Crystal & Space group & Case & Method & Result \\
\hline
Rb$_3$NiO$_3$ & #14 & - & PBE+U & E$_{form}$ -1.30 eV/atom \\
Ni$_2$GeSi & #25 & +2% biaxial strain parallel to (001), zero out-of-plane strain & WC & density of states within about 0.2 eV of the Fermi energy 0.320 states/eV per atom; average Fermi velocity 5.681 10⁵ m/s \\
Al$_2$PAs & #156 & uniaxial strain ε = -2.4% along [0001] & GW (G0W0 from PBE) & calculated band gap 2.33 eV \\
Sc$_2$Ni$_2$SnTe & #160 & at 3 GPa & PBEsol & V/N 18.0 Å^3/atom \\
Cu$_4$In$_3$GaO$_8$ & #10 & - & MACE-MPA-0 (machine-learned potential) & G$_{VRH}$ 37.27 GPa; VRH Young's modulus 101.2 GPa; ν$_H$ 0.358; polycrystalline longitudinal sound velocity 5.266 km s⁻¹; polycrystalline shear wave velocity 2.478 km s⁻¹; Debye temperature from elastic constants 347.7 K \\
PtCoNi$_6$ & #166 & - & PBEsol & unit cell dimension a 3.981 Å; c-axis lattice parameter 19.52 Å; crystal density 11.27 g/cm^3; average distance from each atom to its closest neighbor 2.375 Å \\
zinc-blende SiGe & F-43m & -0.8% biaxial strain in the (110) plane & PBEsol & strain energy E$_s$ 1.683 meV/atom; mean biaxial stress (tension positive) -1.522 GPa \\
Ta$_2$NbVO$_{10}$ & #6 & - & HSEsol & calculated E$_g$^dir 3.124 eV \\
GST-124 & #166 & uniaxial strain ε = -1.5% along [1$\bar{1}$00] & LDA & V/N 28.6 Å^3/atom \\
Hf$_3$ZrO$_8$ & #2 & P$\bar{1}$ ordering, 41% unlike pairs & PBEsol & E$_{form}$ -3.66 eV/atom \\
Zn$_2$GaAl$_3$O$_8$ & #8 & - & MACE-MPA-0 (machine-learned potential) & V/N 10.4 Å^3/atom \\
greenockite (cadmium(II) sulfide) & - & uniaxial strain ε = +2.4% along [0001] & Stillinger-Weber (force field) & strain energy E$_s$ 4.897 meV/atom; tension-positive uniaxial stress 2.627 GPa \\